At the r2SCAN+U level, Ho8Cr7TeO32 (I222, no. 23) shows a mass per unit volume of 6.10 g/cc and an energy above the convex hull of competing phases of 47 meV atom⁻¹.
At the r²SCAN level, the (001) surface of Sc3NiGe3 (C2/m) (no spin) shows a surface energy σ of 1.34 J m-2.
At the r²SCAN level, Lu2HgO4 (C2/m, no. 12) shows a modulus of rigidity of 54 GPa and an E of 143 GPa.
According to HSE06+D3, ScInTe3 (R3m, no. 160) has a net magnetization of 0.00 μB per atom.
According to r²SCAN, the (311) surface plane of TiNiZn2 (Fm-3m, no. 225) (spin-restricted) (remark: perhaps lowered by a distortion) has a surface energy σ of 1.63 J m-2.
At the r2SCAN+rVV10 level, Mg3Ag4In (R-3m, no. 166) shows a mass per unit volume of 7.10 g/cc, an energy above the convex hull of competing phases of 0 meV atom⁻¹, a cohesive energy (E_coh) of 2.78 eV/atom and a DOS(EF) of 0.24 per eV per atom.
At the HSE level, triclinic bismuth tantalate shows a net magnetization of 0.00 μB per atom.
At the r2SCAN+rVV10 level, Cu2GaAlTe4 (I-4, no. 82) shows a cell volume per atom of 27.0 Å³ per atom.
According to r²SCAN, the (10-1) surface plane of Li3V6O16 (Pm, no. 6) has a r2SCAN molecular adsorption energy of H2 of -0.12 eV.
At the r²SCAN level, ZrMnSb (P4/nmm) shows an E_f of -0.52 eV/atom.
According to r2SCAN+U, NiAl2O4 (nickel aluminate) (Pnma, no. 62) has a maximum magnetic moment on an individual atom of 1.67 Bohr magnetons, a saturation magnetization of 0.00 T and an energy change from FM to the most stable non-FM ordering of -2.7 meV per magnetic atom.
At the r²SCAN level, Lu2Mo3O12 (Pbcn) shows a depth of the electron polaron state below the conduction band minimum of 1.82 eV and an EST (electron) of 0.71 eV.
According to r²SCAN, Hf4InN2 (Cmcm, no. 63) has a bulk modulus K of 179 GPa.
At the r2SCAN+rVV10 level, Hg3CdS4 (I-42m, no. 121) shows a calculated smallest direct band-gap energy Eg,dir of 0.19 eV.
At the r²SCAN level, Sc2Hf3N4 (C2/m, no. 12) shows a modulus of rigidity of 135 GPa and an E of 332 GPa.
At the r²SCAN level, Dy2Ta3Ge4 (P2_1/c, no. 14) shows a modulus of rigidity of 95 GPa and an E of 234 GPa.
According to spin-polarised G0W0 from r2SCAN, PbVO3 (P4mm) (start: r²SCAN) has a G0W0 quasiparticle energy of the lowest unoccupied d level measured from EC (r2SCAN start) of 0.00 eV.
According to r²SCAN, TaNi3Ir4 (I4/mmm, no. 139) has an average energy of a set of vacancies of 1.80 eV.
At the r²SCAN level, the (10-11) surface of IrO3 (R-3c) shows a work function of 6.79 eV.
At the HSE level, Cd3ZnO4 (Pmn21) shows a net magnetization of 0.00 μB per atom.
At the r2SCAN+rVV10 level, Sc4Sb3 (I-43d) shows a formation energy of the most stable exchange antisite pair of 4.33 eV.
According to r2SCAN+rVV10, SrZrSiO5 (C2/c, no. 15) has a mass per unit volume of 4.46 g/cc, an energy above the convex hull of competing phases of 19 meV atom⁻¹ and a cohesive energy (E_coh) of 6.85 eV/atom.
At the r²SCAN level, ZrTi5N4 (C2/m, no. 12) shows a net magnetization of 0.00 μB per atom.
At the HSEsol level, Cs8Sm7ScGe8Se32 (P1, no. 1) (remark: 4f moments left out) shows a net magnetization of 0.00 μB per atom.
At the r²SCAN level, PrNi5B2 (Immm, no. 71) shows a cell volume per atom of 11.5 Å³ per atom.
At the HSE06 with spin-orbit coupling where it matters, at 300 K level, Sr3Al3Ge2SbO14 (P321, no. 150) shows a conduction-band DOS effective mass from HSE06 of 0.43 m0.
According to r²SCAN, the (-111) surface plane of La27Ir17Ga (P1, no. 1) has a surface energy σ of 0.77 J m-2.
At the r²SCAN level, a dilute Sc impurity in Ti3AlC4 (Pm-3m, no. 221) shows a solution energy of Sc of -2.08 eV, a Sc solution enthalpy at saturation of 0.20 eV and a volume change per Sc solute atom of 5.2 Å3.
At the r²SCAN level, the (10-14) surface plane of Li5ICl4 (R-3m, no. 166) shows a surface energy σ of 0.14 J m-2.
At the r²SCAN level, interstitial H in Nb3B2 (P4/mbm) shows a H–host binding energy for a single guest atom of 0.00 eV, a relaxation volume of one H interstitial of 2.5 Å3 and a ΔM_tot of the cell on adding one H atom of 0.00 Bohr magnetons.
At the r²SCAN level, MnCuGa (P6_3/mmc, no. 194) shows a modulus of rigidity of 67 GPa and an E of 169 GPa.
According to r²SCAN, the (31-2) surface plane of Ag8Al3 (C2/m, no. 12) has a surface energy σ of 0.92 J m-2.